Simulation summary

Task: estimate the r²SCAN on HSE06 geometries result for the complex formed by a substitutional titanium impurity at the hafnium site and a nitrogen interstitial defect in monoclinic HfO2 (space group P2_1/c) (charge +2, spin 1/2, about C1 symmetry, nucleus: Hf with 7 O at 2.03 to 2.29 Å and 1 N at 2.93 Å, 2.93 Å from the atom with the most spin).
Answer: net unpaired spin inside the atomic Voronoi polyhedron 0.007 electrons

Q: What does DFT-HSE06 give for the complex formed by a substitutional carbon impurity at the silicon site and a substitutional sulfur impurity at the oxygen site in α-quartz SiO2 (charge -1, spin 1/2, about C1 symmetry, nucleus: Si with 4 O at 1.60 to 1.62 Å, 2.92 Å from the atom with the most spin) (remark: a lower, rearranged state exists)?
A: The net unpaired spin inside the atomic Voronoi polyhedron is 0.018 electrons, the site-projected net spin of s character (PAW sphere) is 0.004 electrons, the local p-channel spin population (PAW-sphere projection) is 0.006 electrons and the d-orbital spin population in the atom's PAW sphere is 0.004 electrons.

Task: estimate the PBEsol on HSE06 geometries result for a substitutional selenium impurity at the oxygen site in sapphire (Al2O3) (charge +1, spin 1/2, about C2 symmetry, nucleus: Se with 4 Al at 2.18 to 2.33 Å, part of the defect and with the most spin) (remark: this charge is never the stable one).
Answer: net unpaired spin inside the atomic Voronoi polyhedron 0.529 electrons

Task: estimate the r²SCAN on HSE06 geometries result for a substitutional ruthenium impurity at the zirconium site in m-ZrO2 (charge +1, spin 3/2, about C1 symmetry, nucleus: Ru with 6 O at 1.87 to 2.06 Å, part of the defect and with the most spin).
Answer: net unpaired spin inside the atomic Voronoi polyhedron 2.059 electrons

Task: estimate the PBEsol on HSE06 geometries result for a substitutional rhodium impurity at the titanium site in rutile TiO2 (charge +1, spin 1, about Cs symmetry, nucleus: Ti with 6 O at 1.82 to 2.16 Å, 3.66 Å from the atom with the most spin, mean of 2 alike).
Answer: net unpaired spin inside the atomic Voronoi polyhedron 0.002 electrons

Task: estimate the r²SCAN on HSE06 geometries result for Ga on Hf's site next to interstitial H in HfZrO4 (space group Pc) (polar orthorhombic phase, Hf and Zr in alternate (001) planes, charge +1, spin 1/2, about C1 symmetry, nucleus: Hf with 7 O at 2.09 to 2.29 Å, 3.49 Å from the atom with the most spin) (remark: a lower, rearranged state exists).
Answer: net unpaired spin inside the atomic Voronoi polyhedron -0.004 electrons

Task: estimate the DFT-HSE06 result for the complex formed by a substitutional tellurium atom and a substitutional zinc atom in diamond cubic Si (charge +1, spin 1/2, about Cs symmetry, nucleus: Si with 1 Zn at 2.32 Å and 3 Si at 2.34 Å, 4.04 Å from the atom with the most spin) (remark: probably depends on the cell's size).
Answer: net unpaired spin inside the atomic Voronoi polyhedron 0.005 electrons, site-projected net spin of s character (PAW sphere) -0.001 electrons, local p-channel spin population (PAW-sphere projection) 0.001 electrons and d-orbital spin population in the atom's PAW sphere 0.002 electrons

Q: What does r²SCAN on HSE06 geometries give for the complex formed by a germanium vacancy and a fluorine interstitial defect in α-Ge (at the measured lattice, charge -1, spin 1, about Cs symmetry, nucleus: Ge with 3 Ge at 2.45 to 2.50 Å and 1 F at 2.74 Å, with the most spin, mean of 2 alike) (remark: the ground state is unsure; probably depends on the cell's size)?
A: The net unpaired spin inside the atomic Voronoi polyhedron is 0.305 electrons.

Q: What does DD-PBE0 on HSE06 geometries give for the complex formed by an indium vacancy defect and a hydrogen interstitial defect in ZB InP (charge -1, spin 1/2, about Cs symmetry, nucleus: P with 4 In at 2.56 to 2.57 Å, 4.06 Å from the atom with the most spin, mean of 2 alike)?
A: The net unpaired spin inside the atomic Voronoi polyhedron is 0.046 electrons.

Q: What does r²SCAN on HSE06 geometries give for the complex formed by arsenic on the gallium site and a substitutional tellurium impurity at the arsenic site in ZB GaAs (charge 0, spin 1/2, about C3v symmetry, nucleus: Ga with 4 As at 2.45 to 2.46 Å, 8.11 Å from the atom with the most spin, mean of 6 alike)?
A: The net unpaired spin inside the atomic Voronoi polyhedron is 0.006 electrons.

Task: estimate the r²SCAN on HSE06 geometries result for interstitial Mo in 4H-SiC (space group P63mc) (4H polytype, charge +3, spin 3/2, about C3v symmetry, nucleus: Si with 4 C at 1.84 to 1.99 Å and 1 Mo at 2.55 Å, 2.55 Å from the atom with the most spin, mean of 3 alike) (remark: the ground state is unsure).
Answer: net unpaired spin inside the atomic Voronoi polyhedron 0.026 electrons

Task: estimate the r²SCAN on HSE06 geometries result for the complex formed by a substitutional sulfur impurity at the phosphorus site and a substitutional sulfur impurity at the phosphorus site in 3C-GaP (charge +1, spin 1/2, about C2v symmetry, nucleus: P with 4 Ga at 2.32 to 2.36 Å, 6.0 Å from the atom with the most spin, mean of 2 alike) (remark: this charge is never the stable one).
Answer: net unpaired spin inside the atomic Voronoi polyhedron 0.017 electrons

Task: estimate the DD-PBE0 on HSE06 geometries result for a substitutional gold impurity at the tin site in rutile SnO2 (space group P4_2/mnm) (charge -1, spin 1, about D2h symmetry, nucleus: Au with 6 O at 2.13 to 2.16 Å, part of the defect and with the most spin) (remark: the ground state is unsure).
Answer: net unpaired spin inside the atomic Voronoi polyhedron 1.020 electrons

Q: What does DD-PBE0 on HSE06 geometries give for the complex formed by a substitutional titanium impurity at the gallium site and a substitutional zinc impurity at the gallium site in β-Ga2O3 (charge +1, spin 1/2, on the Ga site with 4 O at a mean 1.84 Å and the Ga site with 6 O at a mean 2.00 Å, about C1 symmetry, nucleus: Ti with 6 O at 1.81 to 2.14 Å, part of the defect, 4.65 Å from the atom with the most spin)?
A: The net unpaired spin inside the atomic Voronoi polyhedron is 0.000 electrons.

Q: What does PBEsol on HSE06 geometries give for the complex formed by a substitutional fluorine impurity at the oxygen site and an oxygen vacancy defect in HfSiO4 (space group I4_1/amd) (charge -2, spin 1/2, about Cs symmetry, nucleus: Si with 4 O at 1.64 to 1.70 Å, 2.74 Å from the atom with the most spin)?
A: The net unpaired spin inside the atomic Voronoi polyhedron is -0.007 electrons.

Task: estimate the DFT-HSE06 result for Ge on Si's site next to Mg on Si's site in β-Si3N4 (space group P63/m) (charge -1, spin 1/2, about Cs symmetry, nucleus: Si with 4 N at 1.72 to 1.74 Å, 3.41 Å from the atom with the most spin, mean of 2 alike).
Answer: net unpaired spin inside the atomic Voronoi polyhedron 0.000 electrons, local p-channel spin population (PAW-sphere projection) -0.001 electrons and d-orbital spin population in the atom's PAW sphere 0.001 electrons

Q: What does DFT-HSE06 give for the complex formed by a substitutional lithium impurity at the gallium site and a substitutional tin impurity at the gallium site in wurtzite GaN (space group P6_3mc) (charge 0, spin 1/2, about C1 symmetry, nucleus: Sn with 4 N at 2.00 to 2.08 Å, part of the defect, 4.67 Å from the atom with the most spin)?
A: The net unpaired spin inside the atomic Voronoi polyhedron is 0.000 electrons and the d-orbital spin population in the atom's PAW sphere is 0.001 electrons.

Task: estimate the DFT-HSE06 result for a substitutional cobalt impurity at the silicon site in zinc-blende Si0.5Ge0.5 (an ordered alloy, charge -2, spin 3/2, about Td symmetry, nucleus: Ge with 1 Co at 2.36 Å and 3 Si at 2.39 Å, 2.36 Å from the atom with the most spin, mean of 4 alike).
Answer: net unpaired spin inside the atomic Voronoi polyhedron 0.033 electrons, site-projected net spin of s character (PAW sphere) 0.003 electrons, local p-channel spin population (PAW-sphere projection) -0.007 electrons and d-orbital spin population in the atom's PAW sphere 0.005 electrons

Q: What does PBEsol on HSE06 geometries give for Ti on Al's site in wurtzite AlN (space group P63mc) (charge -1, spin 1, about C3v symmetry, nucleus: Al with 4 N at 1.85 to 1.92 Å, 2.93 Å from the atom with the most spin, mean of 3 alike)?
A: The net unpaired spin inside the atomic Voronoi polyhedron is 0.028 electrons.